First-principles data

Compound, Space group, Case, Functional, Remark, "Hf 4f initial-state CLS (binding-energy scale, perfect-crystal reference) of one atom at a distance of 3.2 Å from the defect centre [eV]", "Hf 4f initial-state CLS (binding-energy scale, perfect-crystal reference) of one atom at a distance of 3.6 Å from the defect centre [eV]", "Hafnium 4f initial-state core-level shift (CLS) in binding energy with respect to the pristine crystal, for the one atom with the lower value among 2 inequivalent types 4.4 Å from the center of the defect [eV]", "Hf 4f BE shift vs. defect-free bulk in the initial-state approximation (single atom 4.4 Å from the defect centre, higher-valued of 2 environments at this distance) [eV]"
monoclinic HfO2, P21/c, "Mg on Hf's site next to Nb on Hf's site, charge -1", DFT (r2SCAN), "such values missed their lab check, which had only other elements", -0.16, -0.32, -0.37, -0.26